DFT results

| Formula | System | Method | Remark | Log10 of the uptake rate on bare Si over that on SiOCH (400 °C) | Log10 of the uptake rate on bare Si over that on SiOCH (500 °C) | Log10 of the uptake rate on bare Si over that on SiOCH (600 °C) |
|---|---|---|---|---|---|---|
| bare Si(100), with buckled dimers (p(2×2)) versus methylated amorphous SiO2 (a model of SiOCH), with 2.8 Si-CH3 and 1.4 OH per nm² | initial uptake of PCl3 with no inhibitor, precursor at 10 Pa | transition-state theory on HSE06-D3(BJ)//r2SCAN+rVV10 (no better than guessing on published processes) | r2SCAN+rVV10 missed its lab check on sticking probabilities; first steps on ideal surfaces, not a film's selectivity; one patch of a glass that a learned potential made; the slab may have a lower form; this approach missed its lab check on selectivity; uptake on bare Si may be too high | 12.0 | 11.0 | 10.2 |